Simulation summary

With r2SCAN, we obtain for Sr2IrNiO6(1 0 0) surface (space group I4/m) (8.2 Å thick) a surface energy of 1.47 J/m2. Calculations on platinum pernitride(0 0 1) surface (space group Pa-3) (7.2 Å thick) with PET-MAD-S 1.6 (machine-learned potential) yield a surface energy of -0.18 J/m2.